Task: estimate the HSE06 on r²SCAN geometries result for a Zn atom (bonded to 5 O; 3.86 Å from the defect) at an O vacancy (charge 0; the missing O was bonded to 1 In and 2 Ga; nearest metals Ga at 1.9 Å, In at 2.2 Å, Ga at 3.0 Å, In at 3.0 Å and Zn at 3.5 Å) in InGaZnO4 with an amorphous structure (remark: such values missed their lab check; a learned potential made the glass; includes a lasting rearrangement of the glass).
Answer: ⁶⁷Zn quadrupolar coupling constant C_Q 20.9 MHz